* amorphous As13Se56S31: r²SCAN+rVV10 (remark: a learned potential made the glass) harmonic cV at 100 K 0.254 J g⁻¹ K⁻¹, harmonic cV at 150 K 0.307 J g⁻¹ K⁻¹, harmonic cV at 200 K 0.336 J g⁻¹ K⁻¹, harmonic cV at 250 K 0.353 J g⁻¹ K⁻¹, harmonic cV at 300 K 0.363 J g⁻¹ K⁻¹, harmonic cV at 400 K 0.374 J g⁻¹ K⁻¹
* Si–Ti–O glass (25.7 at.% Si, 7.7 at.% Ti and 66.7 at.% O): r²SCAN+rVV10 (remark: a learned potential made the glass) harmonic cV at 100 K 0.263 J g⁻¹ K⁻¹, harmonic cV at 150 K 0.408 J g⁻¹ K⁻¹, harmonic cV at 200 K 0.529 J g⁻¹ K⁻¹, harmonic cV at 250 K 0.630 J g⁻¹ K⁻¹, harmonic cV at 300 K 0.714 J g⁻¹ K⁻¹, harmonic cV at 400 K 0.840 J g⁻¹ K⁻¹
* Ti–Ta–O glass (17.1 at.% Ti, 14 at.% Ta and 69 at.% O): r²SCAN+rVV10 (remark: a learned potential made the glass) harmonic cV at 500 K 0.491 J g⁻¹ K⁻¹, harmonic cV at 600 K 0.510 J g⁻¹ K⁻¹
* In–Sn–Mg–O glass (13.9 at.% In, 13.9 at.% Sn, 11.9 at.% Mg and 60.4 at.% O): r²SCAN+rVV10 (remark: a learned potential made the glass) harmonic cV at 500 K 0.499 J g⁻¹ K⁻¹, harmonic cV at 600 K 0.515 J g⁻¹ K⁻¹
* Si–B–Zr–O glass (21.4 at.% Si, 7.3 at.% B, 5.9 at.% Zr and 65.5 at.% O): r²SCAN+rVV10 (remark: a learned potential made the glass) harmonic cV at 500 K 0.865 J g⁻¹ K⁻¹, harmonic cV at 600 K 0.921 J g⁻¹ K⁻¹
* Hf–Al–Ta–O glass (17.4 at.% Hf, 12.8 at.% Al, 4.5 at.% Ta and 65.3 at.% O): r²SCAN+rVV10 (remark: a learned potential made the glass) harmonic cV at 100 K 0.129 J g⁻¹ K⁻¹, harmonic cV at 150 K 0.198 J g⁻¹ K⁻¹, harmonic cV at 200 K 0.257 J g⁻¹ K⁻¹, harmonic cV at 250 K 0.302 J g⁻¹ K⁻¹, harmonic cV at 300 K 0.337 J g⁻¹ K⁻¹, harmonic cV at 400 K 0.382 J g⁻¹ K⁻¹
* Si5As2Te3 glass: r²SCAN+rVV10 (remark: a learned potential made the glass) harmonic cV at 500 K 0.354 J g⁻¹ K⁻¹, harmonic cV at 600 K 0.359 J g⁻¹ K⁻¹
* Al–Hf–Zr–O glass (12.4 at.% Al, 12.4 at.% Hf, 10.6 at.% Zr and 64.6 at.% O): r²SCAN+rVV10 (remark: a learned potential made the glass) harmonic cV at 500 K 0.480 J g⁻¹ K⁻¹, harmonic cV at 600 K 0.498 J g⁻¹ K⁻¹
* Zr–Ti–Hf–O glass (17 at.% Zr, 13 at.% Ti, 3.3 at.% Hf and 66.7 at.% O): r²SCAN+rVV10 (remark: a learned potential made the glass) harmonic cV at 500 K 0.577 J g⁻¹ K⁻¹, harmonic cV at 600 K 0.597 J g⁻¹ K⁻¹
* amorphous In85Mg15 oxide: r²SCAN+rVV10 (remark: a learned potential made the glass) harmonic cV at 100 K 0.170 J g⁻¹ K⁻¹, harmonic cV at 150 K 0.251 J g⁻¹ K⁻¹, harmonic cV at 200 K 0.312 J g⁻¹ K⁻¹, harmonic cV at 250 K 0.355 J g⁻¹ K⁻¹, harmonic cV at 300 K 0.386 J g⁻¹ K⁻¹, harmonic cV at 400 K 0.424 J g⁻¹ K⁻¹
* C:H glass (81 at.% C and 19 at.% H, 3.125 g/cm3): r²SCAN+rVV10 (remark: a learned potential made the glass; the glass is under strong stress) harmonic cV at 100 K 0.0476 J g⁻¹ K⁻¹, harmonic cV at 150 K 0.144 J g⁻¹ K⁻¹, harmonic cV at 200 K 0.282 J g⁻¹ K⁻¹, harmonic cV at 250 K 0.447 J g⁻¹ K⁻¹, harmonic cV at 300 K 0.624 J g⁻¹ K⁻¹, harmonic cV at 400 K 0.967 J g⁻¹ K⁻¹
* glassy FeCoB (atomic ratio Fe:Co:B = 69:14:17): r²SCAN (remark: a learned potential made the glass) harmonic cV at 100 K 0.233 J g⁻¹ K⁻¹, harmonic cV at 150 K 0.330 J g⁻¹ K⁻¹, harmonic cV at 200 K 0.387 J g⁻¹ K⁻¹, harmonic cV at 250 K 0.422 J g⁻¹ K⁻¹, harmonic cV at 300 K 0.445 J g⁻¹ K⁻¹, harmonic cV at 400 K 0.471 J g⁻¹ K⁻¹
* SnTe9 glass: r²SCAN+rVV10 (remark: a learned potential made the glass) harmonic cV at 500 K 0.196 J g⁻¹ K⁻¹, harmonic cV at 600 K 0.196 J g⁻¹ K⁻¹
* La–Hf–Al–O glass (15 at.% La, 12.4 at.% Hf, 10.1 at.% Al and 62.5 at.% O): r²SCAN+rVV10 (remark: a learned potential made the glass) harmonic cV at 500 K 0.401 J g⁻¹ K⁻¹, harmonic cV at 600 K 0.414 J g⁻¹ K⁻¹
* SbSe glass (atomic ratio Sb:Se = 15:85): r²SCAN+rVV10 (remark: a learned potential made the glass) harmonic cV at 500 K 0.288 J g⁻¹ K⁻¹, harmonic cV at 600 K 0.289 J g⁻¹ K⁻¹
* amorphous Co72Si18Ta10: r²SCAN (remark: a learned potential made the glass) harmonic cV at 500 K 0.366 J g⁻¹ K⁻¹, harmonic cV at 600 K 0.371 J g⁻¹ K⁻¹